Calculated properties

Within an independent-particle absorption spectrum (r2SCAN+rVV10, shifted to HSE06's gap), Ba4TiAs4 in P-43n (gap: HSE06, wavelength: 589, thickness: 500) is found to have a calculated absorption onset offset E_onset − E_g of 0.02 eV, an optical constant n at 589 nm of 3.65 and a birefringence at 589 nm of 0.000.